Computed values

oxygen vacancy in amorphous mixed In–Ga oxide, metal ratio In:Ga = 1:2, sample #1 (180 atoms), Fermi level at the CBM, relative to ½O2 | HSE06 (relaxed in HSE06) (remark: a learned potential made the glass; not checked against measurements; corrected for the glass's own relaxation) | formation energy at the most stable site in charge state +2 2.14 eV
pristine Al-terminated (210) surface of CsCl-type RuAl, smallest surface unit cell | PBEsol + Boltzmann transport (remark: the same calculation in r2SCAN missed its lab check on pure metals) | diffuse scattering fraction 1 - p (0 for specular scattering) 0.575 | Δρ·d per surface, thick-film limit, averaged over current directions 5.81 μΩ cm nm | dρ/d(1/t) per surface in the thick-film limit, J ∥ [001] 1.28 μΩ cm nm | dρ/d(1/t) per surface in the thick-film limit, J ∥ [1-20] 10.35 μΩ cm nm | surface diffuseness 1 − p of the unrelaxed structure (0 = fully specular) 0.593 | dρ/d(1/t) per surface in the thick-film limit for specularity parameter p = 0 10.11 μΩ cm nm
ZnInGaO4 (R3m), Co on Ga's site, with the pure elements as reservoirs | HSE06 hybrid DFT (remark: a hybrid suits this metal reservoir poorly; not checked against measurements) | energy of defect formation with the Fermi level at the gap centre 1.99 eV | stable charge state q at midgap EF 0.00 e | defect formation energy of the +1 charge state for EF at the valence band edge 1.42 eV | defect formation energy of the 0 charge state for EF at the valence band edge 1.99 eV | defect formation energy of the -1 charge state for EF at the valence band edge 4.03 eV
O loss from CoO(MeC(NMe)2)* on Co(0001) giving Co(MeC(NMe)2)* + O*, Me-amd: N,N'-dimethylacetamidinate | rev-vdW-DF2 (remark: this method missed its lab check) | forward barrier Ea,fwd, referenced to the adsorbed reactant 0.94 eV